Simulation summary

formula & symmetry & system & theory & remark & result \\
\hline
tetragonal CaLaN & No. 129 & - & SG4 & - & elastic stiffness c11 21.40 GPa; elastic stiffness c12 107.8 GPa; elastic stiffness c13 7.92 GPa; elastic stiffness c33 20.41 GPa; elastic stiffness c44 12.05 GPa \\
D022 TaAl$_{3}$ & - & - & EAM (force field) & - & elastic stiffness c11 116.1 GPa; elastic stiffness c12 156.6 GPa; elastic stiffness c13 92.47 GPa; elastic stiffness c33 110.4 GPa; elastic stiffness c44 33.24 GPa \\
tetragonal PbZnS$_{2}$ & No. 122 & - & PET-OMAD-S (machine-learned potential) & - & elastic stiffness c11 115.6 GPa; elastic stiffness c12 62.86 GPa; elastic stiffness c13 40.95 GPa; elastic stiffness c33 23.95 GPa; elastic stiffness c44 11.38 GPa \\
InGaSe2 & P42/m & - & PET-OMat-S (machine-learned potential) & - & elastic stiffness c11 13.83 GPa; elastic stiffness c12 2.00 GPa; elastic stiffness c13 2.68 GPa; elastic stiffness c33 28.50 GPa; elastic stiffness c44 -2.24 GPa \\
cubic TaCu & No. 221 & - & MACE-MPA-0 (machine-learned potential) & - & elastic stiffness c11 133.7 GPa; elastic stiffness c12 190.3 GPa; elastic stiffness c44 88.27 GPa \\
tetragonal Pd$_{4}$Cu$_{3}$Sn & No. 139 & - & PET-MAD-S 1.6 (machine-learned potential) & - & elastic stiffness c11 212.9 GPa; elastic stiffness c12 46.81 GPa; elastic stiffness c13 123.1 GPa; elastic stiffness c33 146.6 GPa; elastic stiffness c44 70.13 GPa \\
tetragonal NaBaCdBi & No. 129 & - & PET-OMat-S (machine-learned potential) & - & elastic stiffness c11 29.99 GPa; elastic stiffness c12 14.23 GPa; elastic stiffness c13 16.43 GPa; elastic stiffness c33 32.60 GPa; elastic stiffness c44 -1.99 GPa \\
tetragonal C & No. 139 & - & HSE06+D3(BJ) & doubtful: the cell is unstable against strain in DFT & elastic stiffness c11 122.9 GPa; elastic stiffness c12 457.8 GPa; elastic stiffness c13 -20.53 GPa; elastic stiffness c33 85.89 GPa; elastic stiffness c44 -7.13 GPa \\
tetragonal LaNbS$_{4}$ & No. 88 & with the lattice vectors of LaVS$_{4}$ & DFT-r2SCAN & - & elastic stiffness c11 111.1 GPa; elastic stiffness c12 68.34 GPa; elastic stiffness c13 58.39 GPa; elastic stiffness c33 92.01 GPa; elastic stiffness c44 13.04 GPa \\
Ag1 Cd1 F3 & Pm$\bar{3}$m & - & DFT (LDA) & - & elastic stiffness c11 187.4 GPa; elastic stiffness c12 56.97 GPa; elastic stiffness c44 0.12 GPa \\
CsClF2 & P63/mmc & - & PET-MAD-S 1.6 (machine-learned potential) & - & elastic stiffness c11 24.74 GPa; elastic stiffness c12 14.17 GPa; elastic stiffness c13 11.19 GPa; elastic stiffness c33 13.03 GPa; elastic stiffness c44 -0.98 GPa \\
tetragonal MgTaBi & No. 129 & - & SG4 & doubtful: the cell is unstable against strain in DFT & elastic stiffness c11 85.61 GPa; elastic stiffness c12 110.8 GPa; elastic stiffness c13 46.61 GPa; elastic stiffness c33 131.4 GPa; elastic stiffness c44 8.75 GPa \\
Li5Ge & R32 & - & DFT-r2SCAN & doubtful: the cell is unstable against strain in DFT & elastic stiffness c11 28.46 GPa; elastic stiffness c12 41.39 GPa; elastic stiffness c13 5.56 GPa; elastic stiffness c33 72.61 GPa; elastic stiffness c44 9.38 GPa \\
cubic FeRhPdGa & No. 216 & - & DFT-r2SCAN & doubtful: the cell is unstable against strain in DFT & elastic stiffness c11 163.9 GPa; elastic stiffness c12 209.5 GPa; elastic stiffness c44 64.09 GPa \\
trigonal PbSi$_{5}$CGe$_{5}$ & No. 156 & - & PET-OMAD-S (machine-learned potential) & doubtful: it relaxed to a cell whose proportions differ from the given one's by over 8% & elastic stiffness c11 95.78 GPa; elastic stiffness c12 46.63 GPa; elastic stiffness c13 62.25 GPa; elastic stiffness c33 105.9 GPa; elastic stiffness c44 -30.97 GPa \\
rhombohedral EuNi$_{4}$Sb$_{2}$ & No. 166 & - & MACE-MPA-0 (machine-learned potential) & - & elastic stiffness c11 157.4 GPa; elastic stiffness c12 65.44 GPa; elastic stiffness c13 48.60 GPa; elastic stiffness c33 116.3 GPa; elastic stiffness c44 17.70 GPa \\